Computed values

compound; symmetry; system; theory; electron affinity χ [eV]
GaZr2(PO4)3(11-20); R-3c, No. 167; terminated by 2 O over half a layer of O, P, half a layer of O, 2 P, 2 O and 4 O, from the bulk band edges; HSE06; 5.5
NaGe2VO6; C2/c; (110) surface, ending in GeO over O, from the bulk band edges; HSE06; 3.4
CaYCuSe3; Cmcm; (001) surface, ending in half a plane of CaCuSe over Se, from the bulk band edges; r2SCAN; 3.9
ScIn(BO3)2(10-14); R-3, No. 148; terminated by half a layer of O over half a layer of O and ScInB2O2, from the bulk band edges; r2SCAN; 2.7
Y2CoF8; C2/m; (111) surface, ending in 2 F over F, from the bulk band edges; HSE06; 2.5
monoclinic CeNbO4(11-1); -; terminated by O over Ce, from the bulk band edges; r²SCAN+U; 1.5
Zn3MoN4(001); Pmn2_1, No. 31; terminated by N over Zn3Mo, from the bulk band edges; HSE06; 4.5
Ba2Mg12Sn7; P-3; (10-10) surface, ending in Mg over Sn and Ba, from the bulk band edges; r2SCAN; 2.9
Cu2InGaTe4(101); I-42m, No. 121; terminated by Te over Cu, from the bulk band edges; HSE06; 4.7
InSb2S4Cl(20-1); C2/m, No. 12; terminated by half a layer of S over Sb2Cl, from the bulk band edges; HSE06; 3.9
Al2GeS(101); I-42d, No. 122; terminated by half a layer of Al over S, Al and Ge, from the bulk band edges; HSE06; 3.5
NaLiCO3(001); P1, No. 1; terminated by Na over O, from the bulk band edges; r2SCAN; -0.5
MgHg2Te3(33-1); Cc, No. 9; terminated by MgHg2Te3 over MgHg2Te3, from the bulk band edges; r²SCAN+rVV10; 4.7
Ti(CO3)2(010); P2_1/c, No. 14; terminated by O over Ti, from the bulk band edges; r2SCAN; 7.3
Te2O5; P21; (102) surface, ending in O (out of TeO) over Te (out of TeO), O (out of 3 O), O (out of TeO), Te (out of TeO), 2 O (out of 3 O), O (out of TeO), Te (out of TeO) and 3 O, from the bulk band edges; r2SCAN; 5.3
LuTa3O9; P21/m; (10-2) surface, ending in 2 O over 2 O and O, from the bulk band edges; HSE06; 3.7
YCrO4F(110); C2/m, No. 12; terminated by F over O, from the bulk band edges; HSE06; 6.2
Ga(NH3)F3(100); Aem2, No. 39; terminated by half a layer of F over H2F, from the bulk band edges; r²SCAN+rVV10; 3.3
low-cristobalite GaPO4(001); -; terminated by half a layer of Ga over O, from the bulk band edges; r2SCAN; 3.5
SrCaAuBi(110); F-43m, No. 216; terminated by SrCaAuBi over SrCaAuBi, from the bulk band edges; r²SCAN+rVV10; 2.8
CsFe2Se3; Cmcm; (110) surface, ending in Se over Cs, from the bulk band edges; HSE06; 3.0
Ge4SeS3; P-1; (001) surface, ending in 2 Ge over 2 S, from the bulk band edges; HSE06; 3.4
Ag2Al2Te3Se(001); C2, No. 5; terminated by Te over Al, from the bulk band edges; r²SCAN+rVV10; 3.9
MgTi2(PO4)3(11-26); R-3c, No. 167; terminated by O (out of 4 O) over 2 O, O (out of P2O), 2 Ti, PO3, half a layer of Mg, 2 P (out of P2O), 3 O (out of 4 O) and O, from the bulk band edges; r2SCAN; 4.7